Computed values

film of P6_3/mmc V2AlC(0001) on R3m GeTe(11-20) / r2SCAN+rVV10 with HSE06 band edges (remark: this method failed a lab check: a barrier's change between two metals on one substrate) / p-type SBH 0.22 eV
trigonal Cs3NaCd2F9 in P-3m1, #164 / r2SCAN / Curie temperature (Tc) 85 K / spin-wave stiffness 458 meV Å² / Aex 0.69 pJ/m
scheelite LiYF4 / BEEF-vdW / incompressibility 76 GPa [experiment: bulk modulus = 81 GPa]
triclinic LiPbP3O9 in P-1, #2, at a temperature of 300 K / r2SCAN / median free path ℓ of the phonons that carry heat 6.9 nm / τ_median of heat-conducting phonons 3.8 ps
orthorhombic CuInO(PO4) in Pnma, #62, at a temperature of 300 K / r2SCAN / polycrystalline lattice thermal conductivity (100 nm grain size) 3.1 W/m·K / anharmonic phonon linewidth as a percentage of phonon frequency (weighted by heat capacity) 2.1
AlB2-type VB2 in P6/mmm, #191 / revTPSS / ΔHf -0.81 eV/atom [experiment: formation enthalpy = -203.9 kJ/mol (hexagonal)]
monoclinic Na2CrF8 in C2/m, #12 / r2SCAN / effective mass of holes at 2° to the c-axis 22 m0
I4_1/amd SrCu2O2(100)/Pbca HfO2(010) / r2SCAN+rVV10 with HSE06 band edges / valence band offset ΔEv (positive if lower in HfO2) 1.55 eV / conduction band offset ΔEc (positive if lower in HfO2) -1.35 eV
monoclinic RbIrHCl6 in Pm, #6 / r2SCAN+rVV10 / magnitude of the Ir spin magnetic moment with spin-orbit coupling 0.28 μB
rhombohedral Ti3VTe8 in R-3m, #166 / r2SCAN+rVV10 / EFG tensor eigenvalue Vzz for Ti -3.16 ×10²¹ V/m² / EFG asymmetry parameter η at the Ti site 0.23 / absolute value of eQV_zz/h at the titanium nucleus 18.9 MHz / position of the highest-frequency peak in the titanium NQR spectrum 4.02 MHz / EFG tensor eigenvalue Vzz for V -4.84 ×10²¹ V/m² / EFG asymmetry parameter η at the V site 0.68
orthorhombic Rb2NbPdS4 in Fddd, #70 / r2SCAN+rVV10 shifted to the HSE06 gap / linear absorption coefficient (direct transitions, 589 nm) 5.8 per μm
orthorhombic NaAuThTe3 in Cmcm, #63 / r2SCAN+rVV10 / EFG tensor eigenvalue Vzz for Au -4.64 ×10²¹ V/m² / EFG asymmetry parameter η at the Au site 0.45
orthorhombic HfAuZn2 in Cmcm, #63 / r2SCAN / EFG tensor eigenvalue Vzz for Hf -7.87 ×10²¹ V/m² / absolute value of eQV_zz/h at the hafnium nucleus 642 MHz / position of the highest-frequency peak in the hafnium NQR spectrum 126 MHz / EFG tensor eigenvalue Vzz for Au 13.1 ×10²¹ V/m² / EFG asymmetry parameter η at the Au site 0.75
GeBi2Te4/BiTeI van der Waals heterostructure / r2SCAN+rVV10 with HSE06 band edges (remark: unreliable, as it has next to no gap; this method failed a lab check: barrier for holes) / valence band offset ΔEv (positive if lower in GeBi2Te4) -0.971 eV
InGeIrO6 in P-31c / HSE06 / calculated band gap 0.95 eV
tetragonal HfRhIrIn in I-4m2, #119 / r2SCAN / EFG tensor eigenvalue Vzz for Ir 5.18 ×10²¹ V/m² / EFG asymmetry parameter η at the Ir site 0.00 / absolute value of eQV_zz/h at the iridium nucleus 102 MHz / position of the highest-frequency peak in the iridium NQR spectrum 51.1 MHz
hexagonal Cs3B6H12S4Br in P6_3mc, #186, at a temperature of 300 K / r2SCAN / lattice contribution to the thermal conductivity along a within one grain of size 100 nm 0.30 W/m·K / κL ∥ b (within one 100 nm grain) 0.30 W/m·K / single-grain lattice thermal conductivity κl (c axis, 100 nm grain) 0.42 W/m·K
HfSe2/BiTeI van der Waals heterostructure / r2SCAN+rVV10 with HSE06 band edges / conduction band offset ΔEc (positive if lower in BiTeI) 0.578 eV
monoclinic BaIn2O4 in P2_1/c, #14, K_Ba defect, 4e site, x = 0.08, y = 0.24, z = 0.44, in the growth limit that most favours the defect / r2SCAN with HSE06 band edges / defect formation enthalpy with the Fermi energy at midgap 1.21 eV
tetragonal V4CrFe in P4/mmm, #123 / r2SCAN / C12 59.7 GPa / C44 58.8 GPa
tetragonal SrCu2O4 in I4_1/a, #88, p-type carriers / HSE06 + spin-orbit coupling (remark: The holes are so heavy that they may hop rather than move in bands, which the calculation assumes) / Seebeck coefficient S at T = 600 K and doping concentration 1e+18 cm⁻³ 892 μV/K / Seebeck coefficient S at T = 600 K and doping concentration 1e+19 cm⁻³ 693 μV/K / Seebeck coefficient S at T = 600 K and doping concentration 1e+20 cm⁻³ 495 μV/K / Seebeck coefficient S at T = 600 K and doping concentration 1e+21 cm⁻³ 295 μV/K
monoclinic Ga4TiO8 in C2/m, #12, Al_Ti defect, Δμ at the growth limit of lowest defect ΔHf / r2SCAN with HSE06 band edges (remark: further charges may be stable) / formation energy at the VBM for charge state 0 1.52 eV
monoclinic CaBi2O4 in C2/m, #12, Bi_i defect, Δμ at the growth limit of lowest defect ΔHf / r2SCAN with HSE06 band edges (remark: further charges may be stable) / defect formation enthalpy with the Fermi energy at midgap 0.35 eV
wolframite-type FeVO4 in P2/c / r2SCAN + spin-orbit coupling / Fe orbital magnetic moment (spin quantization axis along [104]) 0.016 μB / μ_orb of Fe (spins ∥ b) 0.016 μB